Computed values

## amorphous In-Ga-Zn oxide (In:Ga:Zn = 3:1:1), O atom (neighbours In at 2.14 Å (which has 5 O), In at 2.22 Å (5 O), In at 2.32 Å (4 O), In at 2.33 Å (6 O); 2.74 Å from the defect) at an O vacancy (charge +1; the missing O was bonded to 1 In and 3 Zn; nearest metals In at 2.1 Å, Zn at 2.2 Å, Zn at 2.5 Å, Zn at 2.7 Å and Zn at 3.3 Å)
r²SCAN results
remark: not checked against measurements; a learned potential made the glass; it may ionize in a larger cell; this form is never the stable one in HSE06
¹⁷O Fermi contact term: -107 MHz
principal ¹⁷O HFCC (smallest in magnitude): -100 MHz
intermediate-magnitude principal value of the ¹⁷O hyperfine tensor: -100 MHz
oxygen-17 principal hyperfine parameter A of largest magnitude: -122 MHz

## amorphous phase of In-Ga-Zn-O with 5:1:6 cation stoichiometry, O atom (neighbours Zn at 1.87 Å (which has 4 O), Zn at 1.96 Å (4 O), In at 2.10 Å (5 O); H at 2.27 Å; 2.27 Å from the defect) at interstitial H (charge 0; as H on metal; nearest metals Zn at 1.8 Å, Zn at 1.8 Å, In at 2.1 Å, Zn at 2.9 Å and In at 3.5 Å)
LAK on r2SCAN geometries results
remark: a learned potential made the glass; the structure isn't a minimum in HSE06; this form is never the stable one in HSE06
¹⁷O Fermi contact term: -32.0 MHz
principal ¹⁷O HFCC (smallest in magnitude): -9.6 MHz
intermediate-magnitude principal value of the ¹⁷O hyperfine tensor: -9.9 MHz
oxygen-17 principal hyperfine parameter A of largest magnitude: -76.7 MHz

## amorphous phase of In-Ga-Zn-O with 3:2:1 cation stoichiometry, O atom (neighbours Ga at 1.90 Å (which has 3 O), Ga at 1.90 Å (4 O), In at 2.18 Å (5 O), In at 2.53 Å (6 O); 3.23 Å from the defect) at an O vacancy holding one H (charge 0; as H on metal; the missing O was bonded to 1 Ga and 3 Zn; nearest metals Zn at 1.7 Å, Ga at 1.8 Å, Zn at 2.0 Å, In at 3.2 Å and Ga at 3.5 Å)
HSE06 on r2SCAN geometries results
remark: not checked against measurements; a learned potential made the glass; this form is never the stable one in HSE06
¹⁷O Fermi contact term: -35.5 MHz
principal ¹⁷O HFCC (smallest in magnitude): -22.8 MHz
intermediate-magnitude principal value of the ¹⁷O hyperfine tensor: -23.1 MHz
oxygen-17 principal hyperfine parameter A of largest magnitude: -60.5 MHz

## amorphous phase of In-Ga-Zn-O with 1:2:1 cation stoichiometry, O atom (neighbours Zn at 1.97 Å (which has 4 O), Ga at 1.99 Å (3 O), In at 2.11 Å (6 O), In at 2.43 Å (6 O); 3.01 Å from the defect) at an O vacancy (charge +1; the missing O was bonded to 3 Ga; nearest metals Ga at 1.7 Å, Ga at 2.7 Å, Ga at 3.2 Å, Zn at 3.3 Å and Zn at 3.4 Å)
LAK on r2SCAN geometries results
remark: not checked against measurements; a learned potential made the glass; this form is never the stable one in HSE06
¹⁷O Fermi contact term: -92.0 MHz
principal ¹⁷O HFCC (smallest in magnitude): -83.0 MHz
intermediate-magnitude principal value of the ¹⁷O hyperfine tensor: -83.0 MHz
oxygen-17 principal hyperfine parameter A of largest magnitude: -109 MHz

## melt-quenched amorphous InGaZnO4 (quench rate 270 K/ps), O atom (neighbours Ga at 1.79 Å (which has 3 O), Zn at 2.06 Å (4 O), In at 2.15 Å (6 O); 2.83 Å from the defect) at an O vacancy (charge +1; the missing O was bonded to 1 In, 1 Ga and 2 Zn; nearest metals Ga at 1.7 Å, In at 2.4 Å, Zn at 2.4 Å, Zn at 2.9 Å and Zn at 3.4 Å)
HSE06 on r2SCAN geometries results
remark: not checked against measurements; a learned potential made the glass; the structure isn't a minimum in HSE06; this form is never the stable one in HSE06
¹⁷O Fermi contact term: -47.1 MHz
principal ¹⁷O HFCC (smallest in magnitude): -32.6 MHz
intermediate-magnitude principal value of the ¹⁷O hyperfine tensor: -33.6 MHz
oxygen-17 principal hyperfine parameter A of largest magnitude: -75.2 MHz

## amorphous In-Ga-Zn oxide (In:Ga:Zn = 1:3:2), O atom (neighbours Ga at 1.93 Å (which has 5 O), Ga at 1.93 Å (5 O), In at 2.09 Å (5 O); 3.69 Å from the defect) at an O vacancy (charge +1; the missing O was bonded to 1 In, 1 Ga and 1 Zn; nearest metals In at 2.3 Å, Zn at 2.3 Å, Ga at 2.6 Å, Zn at 3.2 Å and Ga at 3.6 Å)
HSE06 on r2SCAN geometries results
remark: not checked against measurements; a learned potential made the glass; it may ionize in a larger cell; this form is never the stable one in HSE06
¹⁷O Fermi contact term: -54.8 MHz
principal ¹⁷O HFCC (smallest in magnitude): -42.0 MHz
intermediate-magnitude principal value of the ¹⁷O hyperfine tensor: -42.1 MHz
oxygen-17 principal hyperfine parameter A of largest magnitude: -80.2 MHz

## amorphous Ga2O3, O atom (neighbours Ga at 1.89 Å (which has 4 O), Ga at 1.89 Å (4 O), Ga at 1.90 Å (3 O); 2.52 Å from the defect) at an O vacancy holding one H (charge 0; as H on metal; the missing O was bonded to 3 Ga; nearest metals Ga at 1.7 Å, Ga at 1.9 Å, Ga at 2.5 Å, Ga at 3.3 Å and Ga at 3.3 Å)
HSE06 on r2SCAN geometries results
remark: not checked against measurements; a learned potential made the glass; this form is never the stable one in HSE06
¹⁷O Fermi contact term: -66.5 MHz
principal ¹⁷O HFCC (smallest in magnitude): -56.9 MHz
intermediate-magnitude principal value of the ¹⁷O hyperfine tensor: -57.6 MHz
oxygen-17 principal hyperfine parameter A of largest magnitude: -84.9 MHz

## gallium zinc oxide (amorphous, 5 Ga per 1 Zn), O atom (neighbours Zn at 1.94 Å (which has 4 O), Ga at 1.96 Å (5 O), Ga at 2.06 Å (4 O), Zn at 2.16 Å (4 O); 3.0 Å from the defect) at an O vacancy holding two H (charge +1; as one H on metal and a hydroxyl; the missing O was bonded to 3 Ga; nearest metals Ga at 1.8 Å, Ga at 1.9 Å, Ga at 2.3 Å, Zn at 2.8 Å and Ga at 3.0 Å)
HSE06 on r2SCAN geometries results
remark: not checked against measurements; a learned potential made the glass; this form is never the stable one in HSE06
¹⁷O Fermi contact term: -86.0 MHz
principal ¹⁷O HFCC (smallest in magnitude): -72.0 MHz
intermediate-magnitude principal value of the ¹⁷O hyperfine tensor: -73.0 MHz
oxygen-17 principal hyperfine parameter A of largest magnitude: -113 MHz